First-principles data

formula	symmetry	system	method	theoretical band gap [eV]
K$_2$In$_2$Al$_3$F$_{13}$	Cmmm	-	r2SCAN+rVV10	2.65
NaLiB$_{12}$C$_2$	Pm	-	GW (G0W0 from r2SCAN)	2.53
AuSbI$_2$Br$_2$	C2	-	hybrid DFT (HSE06)	2.41
AuSiP	R3m	-	hybrid DFT (HSE06)	1.42
Sr2CuNS	P4/mmm	-	hybrid DFT (HSE06)	1.06
rubidium hexaiodostannate (Rb$_2$SnI$_6$)	Fm$\bar{3}$m	-	hybrid DFT (HSE06)	0.69
Li4Mg3In4Cl14	Cmmm	-	hybrid DFT (HSE06)	4.03
Ga5P3Se2S	Pmm2	-	hybrid DFT (HSE06)	2.34
TlTe$_2$	I4/mmm	-	DFT (r2SCAN)	0.00
RbSc(SO4)2	C2/m	-	hybrid DFT (HSE06)	6.55
LiAlSi	P6$_3$mc	-	DFT (PBEsol)	0.00
ScRhO$_3$	R3c	start: r²SCAN	GW (G0W0 from r2SCAN)	2.44
LiSrIn	Pnma	-	DFT (PBE)	0.00
CuSc$_3$SiS$_7$	P6$_3$	-	hybrid DFT (HSE06)	2.56
SrThO2Te	Cmcm	-	hybrid DFT (HSE06)	2.74
RbTlO$_2$	R$\bar{3}$m	-	hybrid DFT (HSE06)	2.08
Lu$_3$GaO$_6$	R$\bar{3}$	-	DD-r2SCANH with spin-orbit coupling	6.81
barium iodide (BaI$_2$)	R3m	-	hybrid DFT (HSE06)	3.88
Sn$_3$TeSe$_5$	P31m	-	r2SCAN+rVV10	0.65
YAP (yttrium orthoaluminate)	-	-	hybrid DFT (HSE06)	7.36
GaAsCl$_8$	P$\bar{4}$	-	hybrid DFT (HSE06)	2.68
MnInGaO$_4$	R3m	-	DFT (r2SCAN)	0.22
SrHfF$_6$	Cmme	-	DD-r2SCANH with spin-orbit coupling	12.91
NaInTe$_2$	R$\bar{3}$m	-	hybrid DFT (HSE06)	0.53